Computed values

Task: estimate the r²SCAN+rVV10 shifted to the HSE06 gap result for NaAgHgBr₄ (Imma).
Answer: refractive index at 589 nm (along a) 2.17, refractive index at 589 nm (along b) 2.32 and refractive index at 589 nm (along c) 2.23

Q: What does r2SCAN give for TiIrPdGa (I-4m2)?
A: The nearest neighbours (Ir–Ga) is 2.70 Å, the nearest neighbours (Ti–Ir) is 2.70 Å and the nearest neighbours (Ti–Pd) is 2.70 Å.